First-principles data

We ran r²SCAN on a neutral Ta-on-Si antisite (next to 4 Mo, 5 Si and 1 Ta) in TaWMo2Si8 (Pmmm) (24-atom cell, from the pure elements) and found that its energy of formation is 2.3 eV.
We ran PBEsol on a neutral native Hg interstitial (Hg<sub>i</sub>) in ordered HgS<sub>0.5</sub>Te<sub>0.25</sub>Se<sub>0.25</sub> (P-4m2) (supercell size: 32 atoms, reference: pure elements) and found that its energy of formation is 1.1 eV.
When a neutral Li interstitial in RuTe2 (Pa-3) (24-atom cell, Te-rich) is calculated with LDA (remark: doubtful: it includes the strain energy of another functional's geometry), the energy of formation is 0.5 eV.
When a neutral Sn-on-Ge antisite (site 2 of 9) in SnGe3 (Cm) (24-atom cell, Sn-rich) is calculated with LDA, the energy of formation is 0.1 eV.
When a neutral Si vacancy in β-tin Si (I41/amd) (32-atom cell, from the pure elements) is calculated with r²SCAN (remark: doubtful: it includes the strain energy of another functional's geometry), the energy of formation is 0.9 eV. As measured, Si (diamond, Fd-3m) has a vacancy formation energy of 3.85 eV.
When a neutral native In interstitial (In<sub>i</sub>) in zinc blende InP (32-atom supercell, P-rich conditions) is calculated with r²SCAN+D4 (remark: doubtful: it includes the strain energy of another functional's geometry), the energy of formation is 4.8 eV.
When a neutral Cu-on-In antisite (Cu<sub>In</sub>) in ordered CuIn<sub>0.5</sub>Ga<sub>0.5</sub>O<sub>2</sub> (P-6m2) (supercell size: 48 atoms, reference: pure elements) is calculated with r²SCAN+rVV10 (remark: doubtful: it includes the strain energy of another functional's geometry), the energy of formation is 2.9 eV.
When a neutral Sc-on-Al antisite (Sc<sub>Al</sub>) in AlSc (R-3m) ((111) biaxial strain ε = +4.5%, 32-atom cell, Sc-rich limit) is calculated with PBEsol, the energy of formation is -0.2 eV.
We ran r²SCAN on a neutral Cu interstitial in CdO (Fm-3m) (32-atom cell, O-rich) and found that its energy of formation is 3.0 eV.
When a neutral H interstitial in Ga2Al2PSb3 (P-4m2) (32-atom cell, from the pure elements) is calculated with PBEsol, the energy of formation is 1.2 eV.
When the neutral H interstitial (H<sub>i</sub>) in C49 HfSi<sub>2</sub> (Cmcm) (30-atom supercell, Hf-rich conditions) is calculated with PET-MAD-S 1.6 (machine-learned potential), the energy of formation is 1.0 eV.
When the neutral B interstitial (B<sub>i</sub>) in ordered Hf<sub>0.75</sub>Ti<sub>0.25</sub>C (R-3m) (supercell size: 32 atoms, reference: pure elements) is calculated with PET-OMat-S (machine-learned potential), the energy of formation is 2.6 eV.